Q: What does DFT (PBEsol) give for molybdenum-site tungsten (11-fold site) in Mo3Al8 [No. 12] (sublattice concentration 1/9)?
A: The substitution energy is 0.58 eV.

Task: estimate the optB88-vdW result for a neutral vacant tellurium site in BaIn2Te4 [No. 125] (28-atom cell, μ_i = μ_i(pure element)) (remark: doubtful: it includes the strain energy of another functional's geometry).
Answer: E_form 1.88 eV

Q: What does SevenNet-0 (machine-learned potential) give for tin-site germanium (next to 3 Se and 3 Te) in Pb5Sn2Se2Te5 [No. 8] (sublattice concentration 1/6)?
A: The substitution energy is 0.56 eV.

Task: estimate the r2SCAN+rVV10 result for FeC6N6H8O2 [No. 12].
Answer: largest atomic spin magnetic moment 3.681 Bohr magnetons

Q: What does hybrid DFT (HSE06) give for the (100) surface of Ru3PtNi2 [Pmma] (7.4 Å film)?
A: The N(E) within ~0.2 eV of E_F is 0.851 states/eV per atom.

Task: estimate the mTASK result for a neutral Li vacancy (site 2 of 2) in Li3PS4 [Pmn21] (32-atom cell).
Answer: theoretical width of the largest electronic gap close to E_F 4.398 eV and theoretical ε(lowest unoccupied) − ε(highest occupied) 0.000 eV

In experiments on bulk PdPb2 (C16, I4/mcm), the band gap is 0 eV (a metal, no gap).
Task: estimate the hybrid DFT (HSE06) result for the (100) surface plane of PdPb2 [No. 140] (film 6.9 angstroms in thickness).
Answer: theoretical electronic band gap 0.00 eV

Task: estimate the DFT (PBEsol) result for the neutral lithium interstitial in Ge4Si3 [No. 8] (simulation box of 42 atoms).
Answer: theoretical width of the largest electronic gap close to E_F 0.408 eV and theoretical ε(lowest unoccupied) − ε(highest occupied) 0.000 eV

Measurements on CdTe (F-43m) find a band gap of 1.47 eV (zinc blende, 298 K).
Task: estimate the CAM-B3LYP result for cubic CdTe.
Answer: theoretical width of the largest electronic gap close to E_F 3.986 eV and theoretical ε(lowest unoccupied) − ε(highest occupied) 3.986 eV

Task: estimate the rev-vdW-DF2 result for hafnium-site scandium (site 1 of 2) in Hf2TiNbSi8 [No. 6] (sublattice concentration 1/4).
Answer: N(E) within ~0.4 eV of E_F 0.327 states/eV per atom

Task: estimate the DFT (r2SCAN) result for a neutral Pt vacancy (site 1 of 3) in Sn2Pt3S3Se7 [P3m1] (45-atom cell).
Answer: N(E) within ~0.4 eV of E_F 0.258 states/eV per atom

Task: estimate the DFT (r2SCAN) result for the (100) surface plane of Cs2ZnSnTe4 [No. 121] (film 18.0 angstroms in thickness).
Answer: ionization potential 5.34 eV

Q: What does DFT (LDA) give for the (110) surface plane of Y4NbN5 [No. 79] (film 15.8 angstroms in thickness)?
A: The N(E) within ~0.2 eV of E_F is 0.334 states/eV per atom.

Task: estimate the DFT (r2SCAN) result for silver-site calcium in AgAlO2 [No. 33] (sublattice concentration 1/8).
Answer: cell parameter a 5.431 Å, lattice parameter b 7.032 Å, lattice parameter c 5.397 Å, mean dopant–neighbour distance over the 4 closest atoms 2.327 Å and volume change per atom 1.190 %

Task: estimate the DFT (r2SCAN) result for Ba2LaRuS6 [No. 225] (remark: not the ground state).
Answer: average volume per atom 26.3 A^3/atom

Q: What does DFT (r2SCAN) give for the (001) surface plane of MgZn2 [No. 15] (film 4.8 angstroms in thickness)?
A: The N(E) within ~0.2 eV of E_F is 0.424 states/eV per atom.

Q: What does DFT (r2SCAN) give for a neutral Ir-on-Hf antisite (next to 8 Zn) in Hf4IrZn3 [Pmmm] (32-atom cell)?
A: The average nearest-neighbor outward relaxation at the defect site is -0.132 Å and the maximum atomic displacement in the host lattice is 0.164 Å.

Q: What does mBEEF give for the (10-10) surface of Sc6WSb2 [P-62m] (6.5 Å film)?
A: The vacuum work function is 3.23 eV.

Q: What does hybrid DFT (HSE06) give for a (110) surface slab of ThSe (thickness ~10 Å, Y replacing the outermost Th atoms)?
A: The vacuum work function is 2.13 eV.

Task: estimate the r2SCAN+D3(BJ)-ATM result for oxygen-site bromine (site 2 of 4) in mcbirneyite (Cu3V2O8) (sublattice concentration 1/16).
Answer: total spin moment per cell 5 Bohr magnetons and largest atomic spin magnetic moment 0.670 Bohr magnetons

Q: What does hybrid DFT (HSE06) give for Ti3Si5C8 [No. 6]?
A: The theoretical width of the largest electronic gap close to E_F is 1.865 eV and the theoretical ε(lowest unoccupied) − ε(highest occupied) is 1.865 eV.

Q: What does hybrid DFT (HSE06) give for a neutral vacant gallium site in Mg5In2Ga [No. 12] (simulation box of 32 atoms)?
A: The N(E) within ~0.4 eV of E_F is 0.347 states/eV per atom.

Task: estimate the MACE-MPA-0 (machine-learned potential) result for the (110) surface of Ta8Ru [I4/mmm] (13.8 Å film).
Answer: γ_surf 2.53 J/m²

Q: What does BEEF-vdW give for oxygen-site bromine (site 2 of 4) in InCuGa2O4 [No. 2] (sublattice concentration 1/16)?
A: The N(E) within ~0.4 eV of E_F is 0.113 states/eV per atom.